First-principles data

4H-SiC, complex formed by a carbon-site vacancy and a gallium-for-silicon substitution, 4H polytype, charge +1, on the C site with 4 Si at 1.89 Å and the Si site with 4 C at 1.89 to 1.90 Å, atom: Si with 3 C at 1.86 Å, 2.0 Å from the defect; DFT-r2SCAN (remark: the vacancy's electrons may be shared out unevenly); ground-state Bader charge of Si 2.19 e; Bader charge difference Δq of Si (defective minus pristine crystal) -0.57 e